Simulation summary

Formula  Space group  Case  Theory  Result  experiment
RuB$_{2}$ (ruthenium diboride)  Pmmn  uniaxially strained by +2% along [001]  MACE-MPA-0 (machine-learned potential)  lowest Γ-point phonon frequency excluding acoustic modes (imaginary reported as negative) 147.8 1/cm  -
GeTe (germanium telluride)  Fm$\bar{3}$m  with the lattice vectors of MnTe  CHGNet 0.3.0 (machine-learned potential)  elastic modulus C$_{11}$ 142.1 GPa; elastic modulus C$_{12}$ 52.79 GPa; elastic modulus C$_{44}$ 0.15 GPa  -
WZ indium arsenide  -  -  GFN1-xTB (tight binding)  incompressibility 53 GPa  InAs (F-43m): bulk modulus = 58 GPa (300 K)
WMoSi$_{4}$  Cmmm  -  LAK  calculated VBM–CBM gap 0.0 eV  -